{"formula": "water attack on SiH2(OSiH3)–OSiH3 (molecular model of hydridosilsesquioxane) in the aqueous phase with cleavage of the Si–O bond", "case": "model with 3 extra explicit waters, reacting associatively in pure water", "xc": "PBE0-D3(BJ)/SMD//B3LYP-D4", "remark": "this method missed its lab check; in ωB97M-V/SMD it lies below a neighboring minimum, so is no barrier from that side; the vibrations don't confirm a saddle", "Gibbs energy of the first transition state relative to the separated reactants (Si-O forms, 25 °C) [kJ/mol]": 43.5}
{"formula": "aqueous SiF3-OSiH3 + NH3 reaction (Si–O cleavage, SiO2 cluster model)", "case": "with 3 extra explicit water molecules and 1 M etchant, via an associative route", "xc": "ωB97M-V/C-PCM//B3LYP-D4", "remark": "this method missed its lab check; no saddle was found, so a constrained structure stands in for it", "Gibbs energy of the first transition state relative to the separated reactants (Si-O forms, 25 °C) [kJ/mol]": 34.0}
{"formula": "aqueous cleavage of the Si-O bond of SiF2-O in the ring SiF2O(SiH2O)2 (a cluster model of strained SiO2) by F⁻", "case": "with 3 extra explicit water molecules and 1 M etchant, via an associative route", "xc": "PBE0-D3(BJ)/SMD//B3LYP-D4", "remark": "this method missed its lab check; in ωB97M-V/SMD it lies below a neighboring minimum, so is no barrier from that side", "Gibbs energy of the first transition state relative to the separated reactants (Si-F forms, 25 °C) [kJ/mol]": 19.1}
{"formula": "the aqueous cleavage of the Si-Br bond of Si(SiH3)3-Br (a cluster model of silicon after a halogen's etch) by acid hydrolysis with H3O⁺", "case": "3 further explicit waters, etchant at 1 mol/L, associative path", "xc": "PBE0-D3(BJ)/SMD//B3LYP-D4", "remark": "this method missed its lab check; no saddle was found, so a constrained structure stands in for it; probably too high, as the hydronium must stay beside the bond", "Gibbs energy of the first transition state relative to the separated reactants (Si-O forms, 25 °C) [kJ/mol]": 63.6, "Gibbs energy of the second transition state relative to the separated reactants (Si-Br breaks and H transfer, 25 °C) [kJ/mol]": 90.0}
{"formula": "SiHF2-SiH3 + CH3CO3H reaction (aqueous Si-Si oxidation, cluster model of Si)", "case": "explicit solvation by 3 extra waters, 1 molar etchant, oxidation in more than one elementary step", "xc": "ωB97M-V/SMD//B3LYP-D4", "remark": "this method missed its lab check; in ωB97M-V/SMD it lies below a neighboring minimum, so is no barrier from that side", "Gibbs energy of the first transition state relative to the separated reactants (Si-O forms and H transfer, 25 °C) [kJ/mol]": 29.3}
{"formula": "SiF3-OSiH3 + NH4⁺/F⁻ (aqueous Si–O cleavage, SiO2 cluster model)", "case": "extra explicit H2O: 3, etchant: 1 mol/L, preassociated, mechanism: associative", "xc": "r2SCAN-D4/SMD//B3LYP-D4", "remark": "this method missed its lab check; no saddle was found, so a constrained structure stands in for it; in ωB97M-V/SMD it lies below a neighboring minimum, so is no barrier from that side", "Gibbs energy of the first transition state relative to the separated reactants (Si-F forms, 25 °C) [kJ/mol]": 20.8}
{"formula": "the aqueous oxidation of the Si-Si bond of Si(SiH3)F2-SiH3 (a cluster model of silicon) by H2O2 with H3O⁺", "case": "3 further explicit waters, etchant at 1 mol/L, its parts already together, multistep oxidation", "xc": "ωB97M-V/C-PCM//B3LYP-D4", "remark": "this method missed its lab check; in ωB97M-V/SMD it lies below a neighboring minimum, so is no barrier from that side", "Gibbs energy of the first transition state relative to the separated reactants (Si-O forms and H transfer, 25 °C) [kJ/mol]": 58.2}
{"formula": "aqueous cleavage of the Sn-O bond of Sn(CH3)(OH)2-OSn(OH)2CH3 (a cluster model of a tin-oxo resist) by H2PO4⁻", "case": "microsolvated by 3 extra waters, 1 mol/L etchant, metal binds the entering ligand first", "xc": "ωB97M-V/C-PCM//B3LYP-D4", "remark": "this method missed its lab check; the vibrations don't confirm a saddle; includes the metal's uptake of water; the metal may hold too few waters; forms with a further bridge, which can be much lower, were left out", "Gibbs energy of the first transition state relative to the separated reactants (Sn-O forms, 25 °C) [kJ/mol]": -11.8}
{"formula": "aqueous-phase oxidation by the HO2⁻ anion of the Ge–H bond in SiGe modeled as a GeH(SiH3)F–H cluster", "case": "explicit solvation by 3 extra waters, 1 molar etchant, oxidation in more than one elementary step", "xc": "DLPNO-CCSD(T)/CBS//B3LYP-D4 plus ωB97M-V/SMD solvation", "remark": "this method missed its lab check; no saddle was found, so a constrained structure stands in for it", "Gibbs energy of the first transition state relative to the separated reactants (Ge-O forms, 25 °C) [kJ/mol]": 19.7}
{"formula": "attack of HF(aq) that breaks the Si–N bond of Si(NH2)2F-NHSiH3 (a cluster representing silicon nitride)", "case": "with 2 extra explicit water molecules and 1 M etchant, via an associative route", "xc": "LC-ωPBE-D3(BJ)/SMD//B3LYP-D4", "remark": "this method missed its lab check; in ωB97M-V/SMD it lies below a neighboring minimum, so is no barrier from that side", "Gibbs energy of the first transition state relative to the separated reactants (Si-F forms, 25 °C) [kJ/mol]": 22.9, "Gibbs energy of the third transition state relative to the separated reactants (H transfer, 25 °C) [kJ/mol]": -36.8}
{"formula": "the aqueous cleavage of the Si-N bond of Si(OH)3-NHSiF3 (a cluster model of silicon nitride) by water", "case": "3 further explicit waters, in pure water, associative path", "xc": "r2SCAN-D4/SMD//B3LYP-D4", "remark": "this method missed its lab check; in ωB97M-V/SMD it lies below a neighboring minimum, so is no barrier from that side", "Gibbs energy of the first transition state relative to the separated reactants (Si-O forms and 2 H transfers, 25 °C) [kJ/mol]": 65.6}
{"formula": "cleavage of the Ge–Si bond by aqueous F⁻ in the GeH(SiH3)(OH)-SiH3 cluster model of SiGe", "case": "microsolvated by 3 additional H2O, c(etchant) = 1 mol/L, direct path without an adduct", "xc": "r2SCAN-D4/SMD//B3LYP-D4", "remark": "this method missed its lab check; no saddle was found, so a constrained structure stands in for it", "Gibbs energy of the first transition state relative to the separated reactants (Ge-F forms and Ge-Si breaks, 25 °C) [kJ/mol]": 134.8}
{"formula": "oxidation of the Ga–P bond in the GaP cluster model Ga(OH)2(H2O)-PH2 by Cl2 in aqueous solution", "case": "explicit solvation by 3 extra waters, 1 molar etchant, oxidation in more than one elementary step", "xc": "ωB97M-V/C-PCM//B3LYP-D4", "remark": "this method missed its lab check; no saddle was found, so a constrained structure stands in for it; includes the metal's uptake of water; the metal may hold too few waters", "Gibbs energy of the first transition state relative to the separated reactants (P-Cl forms and Cl-Cl breaks, 25 °C) [kJ/mol]": 0.7, "Gibbs energy of the second transition state relative to the separated reactants (P-Cl forms, 25 °C) [kJ/mol]": -203.7}
{"formula": "aqueous cleavage of the Ti-N bond of Ti(OH)3-NHTi(OH)3 (a cluster model of the oxidised surface of a nitride of Ti) by NH2OH (by its O)", "case": "microsolvated by 3 extra waters, 1 mol/L etchant, metal binds the entering ligand first", "xc": "LC-ωPBE-D3(BJ)/SMD//B3LYP-D4", "remark": "this method missed its lab check; in ωB97M-V/SMD it lies below a neighboring minimum, so is no barrier from that side; includes the metal's uptake of water; the metal may hold too few waters; forms with a further bridge, which can be much lower, were left out", "Gibbs energy of the first transition state relative to the separated reactants (Ti-O forms, 25 °C) [kJ/mol]": -4.6, "Gibbs energy of the second transition state relative to the separated reactants (H transfer, 25 °C) [kJ/mol]": -9.7}
{"formula": "aqueous cleavage of the Si-O bond of Si(OH)2-O in the ring Si(OH)2O(SiH2O)2 (a cluster model of strained SiO2) by acid hydrolysis with H3O⁺", "case": "with 3 extra explicit water molecules and 1 M etchant, via an associative route", "xc": "ωB97M-V/C-PCM//B3LYP-D4", "remark": "this method missed its lab check; in ωB97M-V/SMD it lies below a neighboring minimum, so is no barrier from that side; probably too high, as the hydronium must stay beside the bond", "Gibbs energy of the first transition state relative to the separated reactants (Si-O forms, 25 °C) [kJ/mol]": 74.8, "Gibbs energy of the second transition state relative to the separated reactants (H transfer, 25 °C) [kJ/mol]": 93.8, "Gibbs energy of the third transition state relative to the separated reactants (Si-O breaks and H transfer, 25 °C) [kJ/mol]": 89.1}